Computed values

Q: What does r²SCAN give for ThRh2Si2 (space group I4/mmm)?
A: The permittivity at 633 nm (ε1) is 1.1 and the permittivity at 633 nm (ε2) is 16.

Task: estimate the r²SCAN result for ZnPtTi (space group P6$_{3}$/mmc).
Answer: shear modulus 57.4 GPa, Young's modulus 155 GPa, Poisson ratio 0.35, density 11.5 g/cm³, hydrostatic bulk modulus 168 GPa and universal anisotropy index 1.0